Calculated properties

When YSc2Rh3 in P4/mmm is calculated with optPBE-vdW, the near-Fermi-level density of states (DOS, window half-width ≈ 0.4 eV) is 0.477 states/eV per atom.

When Sn incorporated on the Nb sublattice in vanadium niobium oxide VNbO$_{4}$ in I-4m2 (20% Sn) is calculated with DFT (r2SCAN), the near-Fermi-level density of states (DOS, window half-width ≈ 0.4 eV) is 0.321 states/eV per atom, the spin polarization P close to the Fermi level is 98.10 %, the total magnetization of the cell is 9 Bohr magnetons and the largest on-site spin moment is 1.624 Bohr magnetons.

When the Hf-Zr-Pd compound Hf$_{2}$ZrPd$_{9}$ in P4/mmm is calculated with optB88-vdW (remark: doubtful: the average over energy may be far from the value at the Fermi level itself, and can even change the other way), the near-Fermi-level density of states (DOS, window half-width ≈ 0.4 eV) is 0.677 states/eV per atom.

When neutral antisite Pt on the Si sublattice (site 1 of 3) in yttrium platinum nickel silicide Y$_{2}$PtNi$_{3}$Si$_{4}$ in P-4m2 (30-atom cell) is calculated with SG4, the near-Fermi-level density of states (DOS, window half-width ≈ 0.4 eV) is 0.559 states/eV per atom.

When SrPdAuGa2 in Cmme is calculated with OFR2, the near-Fermi-level density of states (DOS, window half-width ≈ 0.4 eV) is 0.491 states/eV per atom.

We ran MS-PBEl on the Nb-Au compound Nb$_{5}$Au in Cmmm and found that its near-Fermi-level density of states (DOS, window half-width ≈ 0.4 eV) is 0.919 states/eV per atom.

When In$_{4}$Al$_{2}$B$_{2}$Sb$_{7}$As in Imm2 is calculated with DFT (LDA), the near-Fermi-level density of states (DOS, window half-width ≈ 0.4 eV) is 0.141 states/eV per atom.

We ran MGGAC on HfTa3C4 in I4/mmm and found that its near-Fermi-level density of states (DOS, window half-width ≈ 0.4 eV) is 0.271 states/eV per atom.

When Ni incorporated on the Pt sublattice in Ta-Pt compound TaPt in P4/nmm (1 in 16) is calculated with r2SCAN+rVV10, the near-Fermi-level density of states (DOS, window half-width ≈ 0.4 eV) is 0.456 states/eV per atom.

When neutral antisite Zn on the Ga sublattice in Y-Zn-Ga compound YZnGa$_{2}$ in P4/mmm (32-atom cell) is calculated with DFT (LDA), the near-Fermi-level density of states (DOS, window half-width ≈ 0.4 eV) is 0.379 states/eV per atom.

We ran HISS on neutral antisite Sn on the Ag sublattice (site 1 of 2) in silver tin antimonide Ag$_{2}$SnSb in P2$_{1}$/m (32-atom cell) and found that its near-Fermi-level density of states (DOS, window half-width ≈ 0.4 eV) is 0.325 states/eV per atom.

When the calcium magnesium cobalt oxide CaMgCo$_{3}$O$_{8}$ in Cm is calculated with N12, the near-Fermi-level density of states (DOS, window half-width ≈ 0.4 eV) is 0.500 states/eV per atom, the spin polarization P close to the Fermi level is -67.64 % and the largest on-site spin moment is 0.623 Bohr magnetons.

We ran HSE03 on a neutral interstitial N atom in Ca-La-Zn compound CaLa$_{2}$Zn in P4/mmm (32-atom cell) and found that its near-Fermi-level density of states (DOS, window half-width ≈ 0.4 eV) is 0.837 states/eV per atom.

When the titanium telluride Ti$_{2}$Te$_{3}$ in R-3 is calculated with DFT (r2SCAN), the near-Fermi-level density of states (DOS, window half-width ≈ 0.4 eV) is 0.734 states/eV per atom.

When Ag2Zn7 in P-31m is calculated with DFT (r2SCAN), the near-Fermi-level density of states (DOS, window half-width ≈ 0.4 eV) is 0.268 states/eV per atom.

When Cd incorporated on the Cu sublattice (next to 4 Cu, 2 Fe and 8 Hf) in Hf-Fe-Cu compound Hf$_{4}$FeCu$_{3}$ in Pmmm (1 in 12) is calculated with rev-vdW-DF2 (remark: doubtful: the cells may differ in a second way, such as a distortion that only some of them made, so their differences needn't come from the stated change), the near-Fermi-level density of states (DOS, window half-width ≈ 0.4 eV) is 0.778 states/eV per atom.

When a neutral Ag monovacancy in Mg-Ag-Cu compound MgAgCu$_{2}$ in I-4m2 (32-atom cell) is calculated with DFT (PBEsol), the near-Fermi-level density of states (DOS, window half-width ≈ 0.4 eV) is 0.297 states/eV per atom.

We ran DFT (r2SCAN) on Pt substituting for Fe in FeAl in Pm-3m (25% Pt) (remark: doubtful: the cells may be in different spin or electronic states, so their differences needn't come from the stated change) and found that its near-Fermi-level density of states (DOS, window half-width ≈ 0.4 eV) is 0.662 states/eV per atom, its spin polarization P close to the Fermi level is -50.72 %, its total magnetization of the cell is 6.019 Bohr magnetons and its largest on-site spin moment is 2.252 Bohr magnetons.

When the Sc-Zr-In compound Sc$_{12}$ZrIn$_{3}$ in P4/mmm is calculated with hybrid DFT (HSE06), the near-Fermi-level density of states (DOS, window half-width ≈ 0.4 eV) is 1.039 states/eV per atom.

We ran r2SCAN+SOC on the yttrium platinum copper germanide Y$_{2}$Pt$_{3}$CuGe$_{4}$ in P-4m2 and found that its near-Fermi-level density of states (DOS, window half-width ≈ 0.4 eV) is 0.398 states/eV per atom.

When a neutral interstitial O atom in La-Pd compound La$_{3}$Pd$_{4}$ in R-3 (28-atom cell) is calculated with DFT (r2SCAN), the near-Fermi-level density of states (DOS, window half-width ≈ 0.4 eV) is 0.512 states/eV per atom.

When Pd3Sn4 in P-1 is calculated with optB88-vdW, the near-Fermi-level density of states (DOS, window half-width ≈ 0.4 eV) is 0.403 states/eV per atom.

We ran MS1 on neutral antisite Hf on the Pt sublattice (site 1 of 5) in Sc-Hf-Pt compound ScHf$_{3}$Pt$_{12}$ in P4/mmm (32-atom cell) and found that its near-Fermi-level density of states (DOS, window half-width ≈ 0.4 eV) is 0.277 states/eV per atom.

When a neutral Sn-on-Ti antisite in Ti3SnH in Pm-3m (35-atom cell) is calculated with DFT (r2SCAN), the near-Fermi-level density of states (DOS, window half-width ≈ 0.4 eV) is 0.813 states/eV per atom.

We ran r2SCAN+SOC on a neutral Rh vacancy (site 3 of 3) in Sr3Rh8B6 in Fmmm (34-atom cell) and found that its near-Fermi-level density of states (DOS, window half-width ≈ 0.4 eV) is 0.259 states/eV per atom.

We ran DFT (LDA) on Sb incorporated on the Pt sublattice (next to 1 S, 1 Se and 4 Te) in ordered PtS$_{0.25}$SeTe$_{0.75}$ in P1 (1 in 8) and found that its near-Fermi-level density of states (DOS, window half-width ≈ 0.4 eV) is 0.332 states/eV per atom.

When a neutral Ge-on-Cr antisite in V6CrGe in Pm-3 (32-atom cell) is calculated with v2-sregTM, the near-Fermi-level density of states (DOS, window half-width ≈ 0.4 eV) is 0.974 states/eV per atom.

We ran DFT (r2SCAN) on a neutral Nb monovacancy in niobium molybdenum nitride NbMoN in P3m1 (27-atom cell) and found that its near-Fermi-level density of states (DOS, window half-width ≈ 0.4 eV) is 0.474 states/eV per atom.

When Al$_{3}$BN$_{2}$P$_{2}$ in P3m1 is calculated with r2SCAN+rVV10, the near-Fermi-level density of states (DOS, window half-width ≈ 0.4 eV) is 0.043 states/eV per atom.

When Ag incorporated on the Au sublattice in barium gold zinc germanide BaAuZn$_{2}$Ge in I4mm (1 in 5) is calculated with hybrid DFT (HSE06), the near-Fermi-level density of states (DOS, window half-width ≈ 0.4 eV) is 0.325 states/eV per atom.

We ran DFT (r2SCAN) on the Ti-Ir-Rh-Ga compound TiIrRhGa in I-4m2 and found that its near-Fermi-level density of states (DOS, window half-width ≈ 0.4 eV) is 0.273 states/eV per atom.

We ran hybrid DFT (HSE06) on a neutral Sc-on-Ru antisite in Sc2Ru3Co in R-3m (24-atom cell) and found that its near-Fermi-level density of states (DOS, window half-width ≈ 0.4 eV) is 0.483 states/eV per atom, its spin polarization P close to the Fermi level is -11.40 %, its total magnetization of the cell is 3.438 Bohr magnetons and its largest on-site spin moment is 1.868 Bohr magnetons.